DFT results

ZrHfCN (R3m) by GGA-PBEsol → volume 12.0 Å³/atom